Computed values

SiCl4(ad) → SiCl3(ad) + Cl(ad) on Co/Si-terminated CoSi(100) precovered with CO at 3.4 × 10¹⁴ cm⁻² (1.17 nm² cell) was studied in harmonic transition-state theory on rev-vdW-DF2 (remark: this method missed its lab check on clean surfaces' barriers; DFT didn't follow the whole path; may be too fast, as any rise to the separated fragments isn't counted), where its log10 of the forward rate coefficient in s⁻¹ at 200 °C equals 7.6, its log10 of the forward rate coefficient in s⁻¹ at 300 °C equals 8.5 and its log10 of the forward rate coefficient in s⁻¹ at 400 °C equals 9.1.
An O atom (bonded to 1 In, 1 Ga and 2 Zn; 3.04 Å from the defect) at an O vacancy holding two H (charge 0; as two H on metals; the missing O was bonded to 1 Ga and 3 Zn; nearest metals Ga at 1.6 Å, Zn at 2.1 Å, Zn at 2.2 Å, Zn at 2.7 Å and Zn at 3.4 Å) in amorphous In-Ga-Zn oxide (In:Ga:Zn = 1:3:6) was studied in HSE06 on r2SCAN geometries (remark: such values missed their lab check; a learned potential made the glass; the sign means little, as η is near 1), where its nuclear quadrupole coupling constant C_Q of ¹⁷O equals 2.77 MHz.
P on Si's site with added H near the interface of nitrided SiO2 on the polar faces of 4H-SiC (5.8 Å into the 4H-SiC from interface 1, the Si face, (0001), of 4H-SiC against nitrided SiO2) was studied in TASK (remark: one site in one model; a metastable level in HSE06; the passivant doesn't stay bonded at the defect; the same calculation in HSE06 missed its lab check), where its thermodynamic transition level ε(+2/+1) relative to the 4H-SiC valence band maximum equals 1.30 eV.
Within HSE06 ΔSCF on r2SCAN geometries, a cadmium–phosphorus defect pair (Cd_{In}–P_{In}) in cubic indium(III) phosphide [No. 216] (charge +1, atom: Cd with 4 P at 2.52 to 2.67 Å, part of the defect) (remark: such values missed their lab check, which had only other elements; one k-point can split like atoms by about 0.3 eV) is found to have a Cd 3d BE shift referenced to the cadmium-on-indium defect with charge -1 of 0.62 eV.
Within PBEsol with a finer k-mesh on r2SCAN+rVV10 geometries, a shorted capacitor of polar (Pca21) ZrO2 (111) between Ru(0001) electrodes (6 cation planes thick, hcp Ru strained to fit the film, abrupt single-domain model, polarization counted from cubic fluorite, with 1 O removed for each outermost cation at its top interface, polarized toward the top interface) (remark: not checked against measurements; includes any change in the interface's reconstruction) is found to have a formation energy of the O-deficient interface from the stoichiometric one, referenced to O2 at 0 K without correction of 4.00 eV per O removed.
the dissociation of adsorbed SiH2I2 into adsorbed SiH2I and I on F-covered, Si-terminated tetragonal MoSi2(112) (14.5 F nm⁻²) (1.24 nm² cell) was studied in optB88-vdW//rev-vdW-DF2 (remark: not checked against measurements; the surface itself rearranges; an adsorbed state may be short-lived; the layer rearranges into a higher form than its reference, and a lower one may exist; the layer has a lower arrangement that the search missed; may include a further rebuilding of the surface), where its ΔE of reaction with adsorbates at infinite separation equals 0.20 eV.
Within HSE, C on O's site in a stack of amorphous ZrO2 between TiN(001) electrodes with 5.2 more O per nm² (1.0 Å from the electrode's outer plane at interface 1, at a site bonded to 1 Ti + 2 Zr, 8.6×10¹³ per cm²) (remark: one site in one model; the defect moves or rebonds away from this site; includes another atom's leaving its site; includes a wider rearrangement of the stack; another form of the defect shifts it differently; only its sign was checked against measurements) is found to have an electron barrier shift (positive for an increase in effective work function) of -0.20 eV.
Within PBEsol at r2SCAN's lattice, an aluminum–fluorine defect pair (Al_{Sc}–F_{O}) in bixbyite scandium(III) oxide (charge 0, C1 symmetry, atom: the defect's Al, with 5 O and 1 F as neighbours) is found to have a highest local vibrational mode (LVM) frequency with only this atom allowed to move of 412 cm-1.